interstitial oxygen near the interface between amorphous Al$_{2}$O$_{3}$ and the underlying amorphous InGaZn$_{4}$O$_{7}$, 0.6 Å into the amorphous InGaZn4O7 from interface 2, bonded to 1 In + 1 O + 1 Zn at charge 0, bonded to 1 Al + 2 In + 1 Zn at charge -2
functional: TASK
remark: one site in one model; the glass itself may hold the carrier; not converged with the cell's size; the same calculation in HSE06 missed its lab check
E(0/-2) − E$_{V}$, with E$_{V}$ of amorphous InGaZn$_{4}$O$_{7}$: 0.53 eV